Computed values

crystal & space group & system & method & remark & result \\
\hline
TiN/o-Hf$_{0.5}$Zr$_{0.5}$O$_{2}$/TiN stack in short circuit ((001)-oriented Pca2_1 film, N-terminated (111) electrodes) & - & abrupt monodomain MFM stack, ordered alloy of 6 cation layers, rs-TiN strained to the ferroelectric's lattice, P with respect to cubic fluorite & r²SCAN+rVV10 & not checked against measurements & mean out-of-plane polar cation-anion offset in the bulk 0.29 Å \\
otherwise clean Si0.75Ge0.25(001)-2×1 & - & band of the bend of SiH bonded to three Si (2 modes per cell) at the reacting site before the step Cl* + H* → HCl(g) (at the two atoms of one dimer (Si-Cl and Si-H)), cell area 2.4 nm² & rev-vdW-DF2 & not checked against measurements & infrared intensity (per cell, field normal to the surface) 0.6 km/mol \\
O dangling bond (backed by one Si) with added F near the interface of SiO2 on Si(001) (model 3) & - & z = 5.4 Å into amorphous SiO$_{2}$, with z = 0 at interface 1 & HISS & one site in one model; the site was built around H, so may be tight; a lower structure may be missing; the passivant doesn't stay bonded at the defect; the defect moves or rebonds away from this site; not checked against measurements & passivation reaction energy (negative if exothermic) exchanging atoms with F2 molecules (Fermi level at mid-gap of Si) -1.70 eV; passivation reaction energy (negative if exothermic) from HF, releasing 1/2 H2 (Fermi level at mid-gap of Si) 1.34 eV \\
gallium nitride (GaN) & - & Li–O defect pair (Li$_{\mathrm{Ga}}$–O$_{\mathrm{N}}$), charge 0, spin 1/2, about Cs symmetry, nucleus: Ga with 4 N at 1.94 to 1.95 Å, 4.38 Å from the atom with the most spin, mean of 2 alike & r²SCAN on HSE06 geometries & the isotropic part lacks core polarization; in a test radical the isotropic part was over 25% off the all-electron value & isotropic ⁶⁹Ga hyperfine coupling a -10.4 MHz; axial ⁶⁹Ga hyperfine coupling b (A∥ = a + 2b) 0.88 MHz \\
amorphous In-Ga-Zn oxide (In:Ga:Zn = 2:1:2) & - & O atom (bonded to 1 In, 1 Ga and 2 Zn at 1.96 to 2.18 Å), defect-free, quenched sample 5 & r²SCAN with semicore states & such values missed their lab check; a learned potential made the glass & quadrupole coupling C_Q of ¹⁷O -1.94 MHz \\
m-zirconium dioxide & - & Al–H defect pair (Al$_{\mathrm{Zr}}$–H$_{\mathrm{i}}$), charge -1, spin 1/2, about C1 symmetry, nucleus: Zr with 7 O at 2.05 to 2.30 Å, 5.79 Å from the atom with the most spin & r²SCAN on HSE06 geometries & hardly checked against measurements for such a metal; this charge is never the stable one; the orbital term is left out, and may be large; the isotropic part lacks core polarization; in a test radical the isotropic part was over 25% off the all-electron value & axial ⁹¹Zr hyperfine coupling b (A∥ = a + 2b) 0.44 MHz \\
beta-silicon carbide & - & P–vacancy defect pair (P$_{\mathrm{Si}}$–V$_{\mathrm{Si}}$), ground-state structure at each charge state q & r2SCAN & not checked against measurements & relaxation volume (charge -1, Fermi level at the valence band top) -0.1 Å³; relaxation volume (charge -1, Fermi level at the conduction band bottom) 0.3 Å³; slope of the formation energy with tensile biaxial strain in the (001) plane (charge -1, Fermi level at the valence band top, minimum over orientations) -29 meV/%; slope of the formation energy with tensile biaxial strain in the (001) plane (charge -1, Fermi level at the valence band top, maximum over orientations) 18 meV/%; slope of the formation energy with tensile strain under uniaxial stress along [110] (charge -1, Fermi level at the valence band top, minimum over orientations) -49 meV/%; slope of the formation energy with tensile strain under uniaxial stress along [110] (charge -1, Fermi level at the valence band top, maximum over orientations) 28 meV/% \\
hafnium disilicide (HfSi$_{2}$) & Cmcm & freestanding 1.18 nm (110) film, 20 atomic layers, symmetric Si termination, as-cut d$_{12}$ = 0.38 Å to the subsurface Si layer, T = 300 K, I ∥ [001] & PBEsol on rescaled r²SCAN geometries & not checked against measurements & ballistic conductance per width (Fermi level shifted by -0.2 eV) 4.97 G₀/nm; ballistic conductance per width (Fermi level shifted by -0.1 eV) 4.08 G₀/nm; ballistic conductance per width (Fermi level shifted by +0.1 eV) 5.08 G₀/nm; ballistic conductance per width (Fermi level shifted by +0.2 eV) 4.78 G₀/nm \\
O vacancy with added 2 F near the interface of SiO2 on the polar faces of 4H-SiC & - & depth 0.7 Å in a-SiO$_{2}$ from interface 2, on C-face 4H-SiC (000$\bar{1}$) & r2SCAN & one site in one model; a metastable level in HSE06; its depth differs with its charge; the same calculation in HSE06 missed its lab check & transition level above valence band of 4H-SiC (0/-1) 2.04 eV; transition level above valence band of 4H-SiC (-1/-2) 2.09 eV \\
Ge(100)-(2×1), with one Br on each dimer atom & - & etch step (*Ge)2(*GeBr)GeBr + Cl(g) → (*Ge)2GeBrCl + *GeBr• (Cl• breaking the Ge-Ge dimer bond), 1.28 nm² cell & RPBE//r²SCAN+rVV10 & not checked against measurements; without the halogen atom's spin-orbit coupling & adsorption energy before reaction (negative if bound) -0.32 eV; reaction energy (from the separated reactants to the product) -0.54 eV; reaction energy (from the separated reactants to the product, at the best site found) -0.67 eV \\
reaction Ru(acac)3* + H* → Ru(acac)2* + Hacac* on Al/Ru-terminated RuAl(110) & - & Hacac: acetylacetone (enol), acac: acetylacetonate & rev-vdW-DF2 & this method puts whole depositions too far uphill & reaction energy (each species adsorbed separately) -0.31 eV \\
GaAs (F-43m) with P on 3.12% of the As sites (6.9×10²⁰ cm⁻³) & - & periodic array of neutral dopants, at the undoped r2SCAN lattice, no spin-orbit coupling & HSE06 on r²SCAN geometries & not checked against measurements & band velocity relative to the undoped band's (corrected for the array's band folding, conduction band, at the level that one electron per dopant would reach) 0.99; spectral weight kept by the unfolded band (conduction band, at the level that one electron per dopant would reach) 100 %; share of the band on P (conduction band, at the level that one electron per dopant would reach) 1.6 %; share of the band on the replaced atom before doping (conduction band, at the level that one electron per dopant would reach) 1.3 % \\
surface reaction H$_{2}$O(ads) + I(ads) → HI(ads) + OH(ads) on Co/Si-terminated CoSi$_{2}$(110) & - & - & RPBE//rev-vdW-DF2 & not checked against measurements & reaction energy (each species adsorbed separately) 0.51 eV \\
near-interface H_i at the InP(001)/pseudomorphic In$_{0.5}$Ga$_{0.5}$As interface & - & in InP, 1.1 Å from interface 1, +1 charge state attached to 1 P, -1 charge state attached to 2 In & HSE06 & one site in one model & net spin moment (charge state -1) 0.00 μB; length of the H atom's shortest bond, to In (charge state -1) 2.097 Å; intrinsic atomic orbital (IAO) charge of the H atom (charge state -1) -0.26 e \\
amorphous 10:1:1 indium-gallium-zinc oxide & - & Ga atom (bonded to 4 O; to 5 O without the defect; 2.19 Å from the defect) at an O vacancy with one H 3.3 Å away (charge -1; as H on metal; the missing O was bonded to 2 Ga and 1 Zn; the metals nearest to the vacant site are Ga at 1.6 Å, In at 2.0 Å, Ga at 2.2 Å, Zn at 3.3 Å and In at 3.7 Å) & LAK on r²SCAN geometries & such values missed their lab check; a learned potential made the glass; it may ionize in a larger cell; metals trap two of the electrons, and in HSE06 such forms are almost never as stable as charge +1; includes a lasting rearrangement of the glass & quadrupole coupling C_Q of ⁷¹Ga -26.9 MHz \\
CH$_{3}$* → CH$_{2}$* + H* on Al/Cu-terminated θ-CuAl$_{2}$(101) & - & - & rev-vdW-DF2 & not checked against measurements & reaction energy (each species adsorbed separately) 0.57 eV \\